Computed values

Task: estimate the HSE06 result for Ru2IrO6 (space group P-3m1).
Answer: density of states within about 0.2 eV of the Fermi energy 0.217 states/eV per atom

Task: estimate the B1WC result for FePSe (space group P2₁/c).
Answer: calculated VBM–CBM gap 1.25 eV

Q: What does LDA give for C₃H₉ClSi (space group P2₁/m) (at 4 GPa)?
A: The calculated VBM–CBM gap is 5.92 eV.

Q: What does SCAN+rVV10 give for Co₃NiCu₂ (space group P4mm)?
A: The net spin moment is 1.01 μB per atom.

Task: estimate the LDA result for MnCo (space group Pm3̄m) (+3% uniaxial strain along [001]).
Answer: V/N 10.8 Å^3/atom

Q: What does WC give for beta′-TaRu (+0.5% biaxial strain in the (100) plane)?
A: The reflectance R at λ = 589 nm is 52.91 %, the n at 589 nm is 4.364, the k (589 nm) is 2.881, the n at 193 nm is 1.190 and the k (193 nm) is 3.126.

Task: estimate the r2SCAN result for ordered MnSe₀.₂Te₀.₈ (space group I4̄m2) (spins ferromagnetic).
Answer: net spin moment 2.50 μB per atom

Task: estimate the PET-OMat-S (machine-learned potential) result for HfZr₆In (space group Cmmm) (Cmmm order).
Answer: heat of formation -0.09 eV/atom

Q: What does r2SCAN give for Sc₂Ga₂SnO₈ (space group C2/m)?
A: The heat of formation is -2.63 eV/atom.

Q: What does SevenNet-0+D3(BJ) (machine-learned potential) give for Ba2CaO3 (space group P-3m1)?
A: The V/N is 18.7 Å^3/atom.

Q: What does HSE06 give for Rh3AgCu2Al2 (space group Pmmm) (+0.8% uniaxial strain along [010])?
A: The calculated VBM–CBM gap is 0.00 eV.

Task: estimate the r2SCAN result for A15 V₃Au (+0.5% uniaxial strain along [001]).
Answer: density of states within about 0.2 eV of the Fermi energy 1.597 states/eV per atom, E_strain 0.329 meV per atom and σ_uniaxial (tensile > 0) 1.668 GPa

Task: estimate the r2SCAN result for Zr₃Ru₂Cu (space group P4/mmm) (on the lattice of Zr3Fe2Cu).
Answer: calculated VBM–CBM gap 0.00 eV

Q: What does LDA give for Cu₃Sn (space group P6₃/mmc) (+2.4% biaxial strain in the (11-20) plane)?
A: The density of states within about 0.2 eV of the Fermi energy is 0.272 states/eV per atom, the E_strain is 8.334 meV per atom and the average of the two in-plane principal stresses (tension taken as positive) is 4.155 GPa.

Task: estimate the MS-B86bl result for Ir₂HgGa (space group Fm3̄m).
Answer: V/N 15.4 Å^3/atom

Q: What does WC give for In3Cu2Co2Sb3 (space group P3m1)?
A: The density of states within about 0.2 eV of the Fermi energy is 0.504 states/eV per atom.